* gallium arsenide, Ir on the Ga site (Ir_Ga), charge 0, spin 1, about Cs symmetry, nucleus: As with 4 Ga at 2.45 to 2.46 Å, 6.19 Å from the atom with the most spin, mean of 4 alike: DD-PBE0 on HSE06 geometries (remark: the ground state is unsure; the isotropic part lacks core polarization) Fermi contact hyperfine constant of ⁷⁵As 34.5 MHz, ⁷⁵As dipolar hyperfine coupling A_dip (A∥ = A_iso + 2A_dip) 3.54 MHz